Computed values

gallium zinc oxide (amorphous, 1 Ga per 5 Zn), Zn atom (bonded to 4 O; 3.61 Å from the defect) at interstitial H (charge -1; as H on metal; nearest metals Zn at 1.6 Å, Zn at 1.7 Å, Zn at 2.5 Å, Zn at 3.0 Å and Ga at 3.0 Å) / r2SCAN (remark: not checked against measurements; a learned potential made the glass; usually not the lowest form at this charge; includes a lasting rearrangement of the glass; without the cell's charged background, about 0.2 eV higher per unit of positive charge; with the core hole its sign may differ) / initial-state Zn 1s binding-energy shift (relative to its element's mean in the defect-free film): -0.53 eV / initial-state Zn 1s binding-energy shift (relative to the same atom without the defect): -0.63 eV
one adsorbed Ir atom on an Nb(110) substrate / RPBE (remark: the same calculation in r2SCAN+rVV10 missed its lab check on metal adatoms) / adsorption energy from the free atom (negative if bound): -7.002 eV
IrAl (space group Pm-3m), Pd migration by the vacancy mechanism, on Al's site, paired with a vacancy of Al / r2SCAN (remark: not checked against measurements; the ideal crystal is unstable in this method; activation energies built on it missed their lab check) / migration barrier (in all three dimensions): 3.30 eV / top of the highest hop in which the guest moves (above the lowest guest-vacancy pair): 3.30 eV
C (space group Fd-3m), Be on C's site next to a vacancy of C, net spin 1 μB at charge +1 and 0 μB at charge 0 / DD-r2SCAN (remark: such values missed their lab check) / vertical emission energy if radiative (electron capture at charge +1): 5.28 eV / vertical photoionization energy (hole release from charge +1): 0.30 eV
titanium mononitride (space group #225), vacancy-mediated yttrium diffusion, replacing titanium, with a titanium-site vacancy as its partner / PBEsol on r2SCAN geometries (remark: not checked against measurements; activation energies built on it missed their lab check) / migration barrier (in all three dimensions): 3.73 eV / top of the highest hop in which the guest moves (above the lowest guest-vacancy pair): 3.69 eV
S/Cu(100) with 3.9 S atoms nm⁻² adsorbed on the originally clean surface, 1.01 nm² surface cell / rev-vdW-DF2//r2SCAN+rVV10 (remark: r2SCAN+rVV10 missed its lab check on level shifts) / work function: 5.36 eV / change in work function from the unmodified surface: 0.60 eV
Ni(EtCp)2 adsorbed on Ni/Si-terminated NiSi(111) precovered with 1.3 (EtCp) per nm², surface cell area 1.54 nm² / rev-vdW-DF2 (remark: this method missed its lab check on clean surfaces) / adsorption energy (negative if bound): -2.07 eV / change in adsorption energy from the clean surface (positive if weaker): 0.08 eV
monoclinic ZrO2 (space group P21/c), Sc on Zr's site, charge +1, spin 1, about C1 symmetry, nucleus: O with 3 Zr at 2.04 to 2.23 Å, 2.65 Å from the atom with the most spin / DD-PBE0 on HSE06 geometries (remark: a lower, rearranged state exists) / isotropic ¹⁷O hyperfine coupling a: -6.89 MHz / axial ¹⁷O hyperfine coupling b (A∥ = a + 2b): -6.60 MHz / quadrupole coupling eQVzz/h of ¹⁷O: -1.67 MHz / net spin on the atom (in its Voronoi cell): 0.080 electrons
cobalt (space group #225), Ti_Co + C_i defect complex, 108-site cell, d_pair = 3.05 Å, 3 host neighbors in common, CN(C–Co) = 6 / r2SCAN / shortest C-Co distance: 1.86 Å
bare In0.5Ga0.5As (110) substrate, surface Ga atom (bonded to 3 As, and to O of the adsorbate; 0.6 Å below the adsorbate-free surface's top heavy atom) beside intact adsorbed MeOH, coverage 0.69 × 10¹⁴ cm⁻² / r2SCAN ΔSCF on r2SCAN+rVV10 geometries (remark: its lab check passed, but had no case like this; the alloy is an ordered stand-in) / core-level Ga 2p3/2 binding-energy shift (relative to the substrate's own line): 0.14 eV / initial-state part of the Ga 2p3/2 shift (relative to the substrate's own line): -0.18 eV / final-state (screening) part of the Ga 2p3/2 shift (relative to the substrate's own line): 0.32 eV
gallium(III) nitride (space group #186), Ga knock-on, wurtzite phase, recoil atom with 4 N bonds, 192-atom simulation cell, 0 K, recoil direction [0.78 0.11 -0.89 -1] at 52° to a bonded neighbour, trajectory missing the Ga atom 4.4 Å ahead by 1.1 Å / r2SCAN molecular dynamics / farthest excursion of the struck atom (after a recoil of 11.9 eV): 2.03 Å / farthest excursion of the struck atom (after a recoil of 14.3 eV): 2.39 Å / farthest excursion of the struck atom (after a recoil of 17.2 eV): 2.71 Å / farthest excursion of the struck atom (after a recoil of 20.6 eV): 2.98 Å / farthest excursion of the struck atom (after a recoil of 24.8 eV): 3.21 Å / farthest excursion of the struck atom (after a recoil of 27.1 eV): 3.33 Å
amorphous indium gallium zinc oxide with an atomic ratio of In:Ga:Zn = 1:2:1, O atom (neighbours Ga at 1.81 Å (which has 4 O), Zn at 1.83 Å (3 O), Zn at 1.96 Å (4 O); 2.87 Å from the defect) at an O vacancy (charge +2; the missing O was bonded to 1 In, 1 Ga and 1 Zn; nearest metals Zn at 2.4 Å, Ga at 2.8 Å, In at 2.9 Å, Ga at 3.1 Å and Ga at 3.2 Å) / r2SCAN with a full core hole (remark: such values missed their lab check; a learned potential made the glass) / shift of the onset of the O K-edge absorption (relative to the same atom without the defect): -0.13 eV / shift of the centroid of the O K-edge absorption (relative to the same atom without the defect): -0.15 eV
NH2* on Rh(100) / RPBE//rev-vdW-DF2 (remark: the same calculation in rev-vdW-DF2 missed its lab check) / formation energy (against NH3(g) and H2(g)): -0.26 eV
reaction of HF with SiF3–Ge(SiH3)3 (model compound for SiGe) that cleaves the Si–Ge linkage in aqueous solution, 3 additional explicit water molecules, 1 M etchant, associative mechanism / LC-ωPBE-D3(BJ)/SMD//B3LYP-D4 (remark: this method missed its lab check; B3LYP-D4 and ωB97M-V disagree, so the saddle may be misplaced; ωB97M-V's barriers for Ge and SiGe are far above those from measured etch rates) / Gibbs energy barrier at 25 °C (largest rise from the reactants or any minimum reached first): 84.6 kJ/mol / log10 of the Eyring rate per bond in s⁻¹ (25 °C, 1 mol/L of etchant): -2.0
amorphous indium gallium zinc oxide with an atomic ratio of In:Ga:Zn = 1:3:6, Ga atom (with a share of the trapped electrons; neighbours O at 1.88, 1.88 and 1.93 Å; nearest metal Zn at 2.52 Å; 1.69 Å from the defect) at an O vacancy holding one H (charge -1; as H on metal; the missing O was bonded to 1 Ga and 3 Zn; nearest metals Zn at 1.5 Å, Ga at 1.7 Å, Zn at 2.0 Å, Zn at 2.3 Å and Ga at 3.4 Å) / r2SCAN (remark: not checked against measurements; a learned potential made the glass; metals trap two of the electrons, and in HSE06 such forms are almost never as stable as charge +1; without the cell's charged background, about 0.2 eV higher per unit of positive charge; with the core hole its sign may differ) / initial-state Ga 1s binding-energy shift (relative to its element's mean in the defect-free film): -0.16 eV / initial-state Ga 1s binding-energy shift (relative to the same atom without the defect): -0.05 eV
non-crystalline Sc2O3, one Ne atom / r2SCAN+rVV10 (remark: not checked against measurements; a learned potential made the glass; in some cells one of the path's saddles is unconfirmed, so the barrier may be too low, or a lower path may be missing, or the gas only turns or shifts at the saddle) / barrier to permeation (highest point of the easiest path through the glass, relative to the free gas, median over 5 cells): 2.58 eV / barrier to permeation with zero-point energy (highest point of the easiest path through the glass, relative to the free gas, median over 5 cells): 2.62 eV / barrier to diffusion (highest point of the easiest path through the glass, relative to the lowest site, median over 5 cells): 1.79 eV / barrier to diffusion with zero-point energy (highest point of the easiest path through the glass, relative to the lowest site, median over 5 cells): 1.80 eV